Within r²SCAN+rVV10, monoclinic InCrBr3 (C2/c) is found to have a maximum local magnetic moment of 3.48 μ_B, a magnetisation μ_0M of 0.00 T and an energy of the lowest non-ferromagnetic order relative to the ferromagnetic state of -34 meV per magnetic atom. Within DFT (r2SCAN), hexagonal NaSr2Ca2 (P63/mmc) (remark: the magnetic order is undecided) is found to have a maximum local magnetic moment of 0.04 μ_B, a magnetisation μ_0M of 0.01 T, a magnitude of the spin polarization at the Fermi level of 0.0 % and an energy of the lowest non-ferromagnetic order relative to the ferromagnetic state of 2 meV per magnetic atom. cubic Li2FeNiH6 (Fm-3m) was studied in DFT (r2SCAN) (remark: the magnetic order is undecided), where its maximum local magnetic moment equals 1.00 μ_B, its magnetisation μ_0M equals 0.34 T and its magnitude of the spin polarization at the Fermi level equals 100 %. Within r²SCAN+rVV10, orthorhombic Na2CrSe2 (Ibam) is found to have a maximum local magnetic moment of 3.24 μ_B, a magnetisation μ_0M of 0.00 T and an energy of the lowest non-ferromagnetic order relative to the ferromagnetic state of -98 meV per magnetic atom. tetragonal Os2O5Cl2 (I4/mmm) was studied in DFT (r2SCAN), where its maximum local magnetic moment equals 0.13 μ_B, its magnetisation μ_0M equals 0.03 T, its magnitude of the spin polarization at the Fermi level equals 59 % and its energy of the lowest non-ferromagnetic order relative to the ferromagnetic state equals 11 meV per magnetic atom. orthorhombic dilithium nickel tetrafluoride (Pbam) was studied in r²SCAN+U (remark: the magnetic order is undecided), where its maximum local magnetic moment equals 1.75 μ_B, its magnetisation μ_0M equals 0.00 T and its energy of the lowest non-ferromagnetic order relative to the ferromagnetic state equals 0.0 meV per magnetic atom. chalcopyrite AgFeSe2 (I-42d) was studied in r²SCAN+rVV10, where its maximum local magnetic moment equals 3.43 μ_B, its magnetisation μ_0M equals 0.00 T and its energy of the lowest non-ferromagnetic order relative to the ferromagnetic state equals -442 meV per magnetic atom. orthorhombic Tb2MnN3 (Immm) was studied in DFT (r2SCAN) (remark: 4f moments left out), where its maximum local magnetic moment equals 2.75 μ_B, its magnetisation μ_0M equals 0.00 T and its energy of the lowest non-ferromagnetic order relative to the ferromagnetic state equals -220 meV per magnetic atom.